DFT results

a La<sub>3</sub>AsO<sub>3</sub>(10-2) slab (C2/m) (top layer LaO<sub>3</sub>, then La) was studied in r2SCAN, where its workfunction equals 2.45 eV.
The C–P complex (C<sub>i</sub>–P<sub>C</sub>) in diamond (carbon) was studied in HSE06 (remark: the host may rearrange around P_C–C_i(-1); shallow levels aren't counted), where its most negative thermodynamically stable charge state equals -1 e.
Sr on Ag's site in AgAuO2 (P21/c) was studied in r2SCAN with HSE06 band edges, where its trap level E<sub>t</sub> − E<sub>v</sub> (+/0) equals 1.73 eV and its trap depth E<sub>c</sub> − E<sub>t</sub> (+/0) equals 0.08 eV.
Within HSE06, a kesterite Ag<sub>2</sub>ZnSnTe<sub>4</sub>(001) slab (top layer half a layer of AgZn, then 2 Te, from the bulk band edges) is found to have an E<sub>vac</sub> − E<sub>CBM</sub> of 4.37 eV.